Computed values

Compound & Case & Method & Remark & Result \\
\hline
HF2⁻-mediated In–O bond scission in the In2O3 model cluster InCl2(H2O)-OIn(OH)2(H2O) in water & 3 extra explicit H2O, [etchant] = 1 M, incoming ligand coordinates to the metal first & ωB97M-V/C-PCM//B3LYP-D4 & this method missed its lab check; the metal has fewer neighbors than in many solids, so may react far more easily than its film; the metal may hold too few waters; ωB97M-V's barriers on metals are below measured ones; forms with a further bridge, which can be much lower, were left out & activation free energy at 25 °C (largest rise from the reactants or any earlier minimum) 47.6 kJ/mol; log10 of the per-bond transition state theory rate in s⁻¹ at 25 °C in 1 M etchant 4.5 \\
the aqueous cleavage of the Si-Si bond of SiH3-SiH3 (a cluster model of silicon) by HF2⁻ & 4 further explicit waters, etchant at 1 mol/L, an alternative to the lowest path found, associative path & DLPNO-CCSD(T)/CBS//B3LYP-D4 plus ωB97M-V/SMD solvation & this method missed its lab check & activation free energy at 25 °C (largest rise from the reactants or any earlier minimum) 111.0 kJ/mol \\
the aqueous cleavage of the Si-Si bond of SiH(SiH3)F-SiH3 (a cluster model of silicon) by OH⁻ & 3 further explicit waters, etchant at 1 mol/L, an alternative to the lowest path found, associative path & PBE0-D3(BJ)/SMD//B3LYP-D4 & this method missed its lab check & activation free energy at 25 °C (largest rise from the reactants or any earlier minimum) 32.2 kJ/mol \\
aqueous Zr(OH)2F-OZr(OH)3 + HF reaction (Zr–O cleavage, ZrO2 cluster model) & 3 extra explicit H2O, [etchant] = 1 M, incoming ligand coordinates to the metal first & ωB97M-V/SMD//B3LYP-D4 & this method missed its lab check; the metal has fewer neighbors than in many solids, so may react far more easily than its film; the metal may hold too few waters; ωB97M-V's barriers on metals are below measured ones; forms with a further bridge, which can be much lower, were left out & activation free energy at 25 °C (largest rise from the reactants or any earlier minimum) 59.6 kJ/mol; log10 of the per-bond transition state theory rate in s⁻¹ at 25 °C in 1 M etchant 2.4 \\
the aqueous cleavage of the Si-Si bond of SiH2F-SiH3 (a cluster model of silicon) by water (helped by NH3) & 3 further explicit waters, etchant at 1 mol/L, an alternative to the lowest path found, associative path & DLPNO-CCSD(T)/CBS//B3LYP-D4 plus ωB97M-V/SMD solvation & this method missed its lab check & activation free energy at 25 °C (largest rise from the reactants or any earlier minimum) 54.7 kJ/mol \\
the aqueous cleavage of the Si-N bond of SiF3-N(CH3)2 (a cluster model of SiCN) by water & 3 further explicit waters, in pure water, an alternative to the lowest path found, associative path & ωB97M-V/C-PCM//B3LYP-D4 & this method missed its lab check; a structure keeps a stray imaginary mode; ωB97M-V's Si-N barriers are far below those from measured etch rates & activation free energy at 25 °C (largest rise from the reactants or any earlier minimum) 58.2 kJ/mol \\
the aqueous cleavage of the Al-As bond of AlCl2(H2O)-AsH2 (a cluster model of AlAs) by HCl & 3 further explicit waters, etchant at 1 mol/L, its parts already together, a path on which the metal first binds the new group & LC-ωPBE-D3(BJ)/SMD//B3LYP-D4 & this method missed its lab check; the metal has fewer neighbors than in many solids, so may react far more easily than its film; the metal may hold too few waters; ωB97M-V's barriers on metals are below measured ones & activation free energy at 25 °C (largest rise from the reactants or any earlier minimum) 47.4 kJ/mol; decadic logarithm of the Eyring–Polanyi rate per bond in s⁻¹ at 25 °C with the pre-formed etchant complex at 1 mol dm⁻³ 4.5 \\
aqueous cleavage of the Ge-Si bond of GeH2-Si on an edge of a ten-atom cage cut from silicon and capped with H, as on a (100) face, with Si elsewhere (a cluster model of SiGe) by F⁻ & 1 M etchant, +3 explicit H2O, direct reaction, no adduct formed & PBE0-D3(BJ)/SMD//B3LYP-D4 & this method missed its lab check; ωB97M-V's barriers for Ge and SiGe are far above those from measured etch rates & activation free energy at 25 °C (largest rise from the reactants or any earlier minimum) 161.2 kJ/mol; log10 of the per-bond transition state theory rate in s⁻¹ at 25 °C in 1 M etchant -15.4 \\
oxidation of GeH3-H at the Ge-H bond by aqueous H2O2 in the presence of NH3 & one-step oxidation mechanism, with 3 additional explicit waters, etchant as a preformed complex at 1 M & DLPNO-CCSD(T)/CBS//B3LYP-D4 plus ωB97M-V/SMD solvation & this method missed its lab check; B3LYP-D4 and ωB97M-V disagree, so the saddle may be misplaced; ωB97M-V's barriers for Ge and SiGe are far above those from measured etch rates & activation free energy at 25 °C (largest rise from the reactants or any earlier minimum) 141.8 kJ/mol; decadic logarithm of the Eyring–Polanyi rate per bond in s⁻¹ at 25 °C with the pre-formed etchant complex at 1 mol dm⁻³ -12.0 \\
H3O⁺-promoted acid hydrolysis of the Si-Cl bond of the halogen-etched Si model cluster Si(SiH3)3-Cl in water & 2 additional explicit H₂O, etchant at 1 mol L⁻¹, associative reaction path & ωB97M-V/SMD//B3LYP-D4 & this method missed its lab check; rough, as its top isn't a saddle; probably too high, as the hydronium must stay beside the bond & activation free energy at 25 °C (largest rise from the reactants or any earlier minimum) 83.1 kJ/mol; log10 of the per-bond transition state theory rate in s⁻¹ at 25 °C in 1 M etchant -1.8; base-10 logarithm of the second-order rate constant per bond in L/(mol·s) from the Eyring equation at 25 °C and infinite dilution -1.8 \\
SiH2(GeH3)-GeH3 + H2O2 reaction in water (Si–Ge bond oxidation, cluster model of SiGe) & etchant conc. 1 M, 2 added explicit waters, alternate to the lowest path located, single-step oxidation mechanism & LC-ωPBE-D3(BJ)/SMD//B3LYP-D4 & this method missed its lab check; ωB97M-V's barriers for Ge and SiGe are far above those from measured etch rates & activation free energy at 25 °C (largest rise from the reactants or any earlier minimum) 161.2 kJ/mol \\
the aqueous cleavage of the B-O bond of [BF3-OSiH3]⁻ (a cluster model of borosilicate glass) by water & 3 further explicit waters, in pure water, an alternative to the lowest path found, dissociative path & DLPNO-CCSD(T)/CBS//B3LYP-D4 plus ωB97M-V/SMD solvation & this method missed its lab check; rough, as a constrained structure stands in for a saddle & activation free energy at 25 °C (largest rise from the reactants or any earlier minimum) 164.4 kJ/mol \\